{"compound": "Zr3Au3Zn3Al2Ga", "space_group": "P-1", "method": "DFT-PBEsol", "formation energy from the elements [eV/atom]": -0.48}